Simulation summary

Crystal	Space group	Method	Remark	Semilocal-DFT surface bandgap [eV]
pyroxene-type BiGaO<sub>3</sub>	-	a search for surface states (r2SCAN)	-	2.39
hexagonal SrBe<sub>3</sub>O<sub>4</sub>	P-62c	a search for surface states (r2SCAN)	-	3.59
orthorhombic InGa<sub>2</sub>N<sub>3</sub>	Cmc2<sub>1</sub>	a search for surface states (r2SCAN)	may differ on a face or cut of like energy	1.22
monoclinic HfW<sub>2</sub>O<sub>8</sub>	C2/c	a search for surface states (r2SCAN)	-	3.37